Ag12Sn3Sb in Pmm2, -1.5% uniaxial strain along [100] by GGA-PBEsol => energy relative to the unstrained cell 1.219 meV/atom, uniaxial stress, positive in tension -1.455 GPa
InGa$_{3}$Te$_{4}$ in P3m1, no. 156, +2% biaxial strain in the (0001) plane, other dimensions held by PBE+D3(BJ) => energy relative to the unstrained cell 5.957 meV/atom, mean in-plane stress, positive in tension 1.535 GPa
ZrPtSe$_{4}$ in P2/m, no. 10, +3% uniaxial strain along [100], other dimensions held by LDA => energy relative to the unstrained cell 2.459 meV/atom, uniaxial stress, positive in tension 1.111 GPa
Co$_{2}$AgCu$_{2}$ in C2/m, no. 12, +1% uniaxial strain along [001] by EAM (force field) => energy relative to the unstrained cell 0.163 meV/atom, uniaxial stress, positive in tension 0.397 GPa
InGaS$_{2}$ in R3m, no. 160, +1% biaxial strain in the (0001) plane by MACE-MPA-0+D3(BJ) (machine-learned potential) => energy relative to the unstrained cell 1.580 meV/atom, mean in-plane stress, positive in tension 1.011 GPa
TiCoNi$_{2}$Al$_{2}$ in P3m1, no. 156, +2% biaxial strain in the (0001) plane by EAM (force field) => energy relative to the unstrained cell 6.940 meV/atom, mean in-plane stress, positive in tension 3.777 GPa
InGaPAs in P3m1, no. 156, -2.4% biaxial strain in the (0001) plane, other dimensions held by r²SCAN => energy relative to the unstrained cell 15.14 meV/atom, mean in-plane stress, positive in tension -4.331 GPa
Cd$_{3}$ZnS$_{3}$Se in Pm, no. 6, +1.5% uniaxial strain along [010] by PET-MAD-S 1.6 (machine-learned potential) => energy relative to the unstrained cell 0.912 meV/atom, uniaxial stress, positive in tension 0.789 GPa